Formula & Space group & Theory & Formation energy [eV/atom] \\
\hline
ZnNiSb2 & P-3m1 & PBEsol & -0.16 \\
monoclinic BaNbO$_6$ScSr & Cm & MACE-MPA-0+D3(BJ) (machine-learned potential) & -3.31 \\
orthorhombic AuCNO & Cmcm & MACE-MPA-0+D3(BJ) (machine-learned potential) & 0.25 \\
rhombohedral AsGaIn$_3$Sb$_3$ & R3m & r²SCAN+D4 & -0.23 \\